Simulation summary

silicon substituting for aluminum together with added hydrogen near the amorphous Al<sub>2</sub>O<sub>3</sub>/amorphous InGaZnO<sub>4</sub> interface, 0.9 Å from interface 1 on the amorphous Al<sub>2</sub>O<sub>3</sub> side by HSE06 (remark: one site in one model; the passivant doesn't stay bonded at the defect; binding against interstitial H probably comes from the glass's unlike sites, not an attraction; not checked against measurements) => E<sub>B</sub>, positive when bound, relative to interstitial H 5.2 Å deep in amorphous Al<sub>2</sub>O<sub>3</sub>, E<sub>F</sub> at the centre of the amorphous InGaZnO<sub>4</sub> gap 0.38 eV